{"compound": "ZrIrCuAl", "space_group": "F-43m, cubic", "method": "PBEsol", "formation energy [eV/atom]": -0.6}
{"compound": "Bi2OS2", "space_group": "C2/m", "method": "LDA", "remark": "doubtful: it includes the strain energy of another functional's geometry", "formation energy [eV/atom]": -0.8}
{"compound": "In₂AlGa₃N₆", "space_group": "Pm, monoclinic", "method": "PET-MAD-S 1.6+D3(BJ) (machine-learned potential)", "formation energy [eV/atom]": -0.6}
{"compound": "Cd₅HgS₃Te₂Se", "space_group": "Cm, monoclinic", "method": "r²SCAN", "formation energy [eV/atom]": -0.6}
{"compound": "ordered Ta₀.₅Nb₀.₅Mo₆", "space_group": "R-3, rhombohedral", "method": "HSE06", "remark": "doubtful: it includes the strain energy of another functional's geometry", "formation energy [eV/atom]": -0.1}
{"compound": "Pd3S2", "space_group": "R32", "method": "HSE06", "remark": "doubtful: it includes the strain energy of another functional's geometry", "formation energy [eV/atom]": -0.3}
{"compound": "CaYAuSn", "space_group": "F-43m", "method": "HSE06", "remark": "doubtful: it includes the strain energy of another functional's geometry", "formation energy [eV/atom]": -0.8}
{"compound": "Bi₂Se₃O₁₀", "space_group": "C2/c, monoclinic", "method": "HSE06", "remark": "doubtful: it includes the strain energy of another functional's geometry", "formation energy [eV/atom]": -0.9}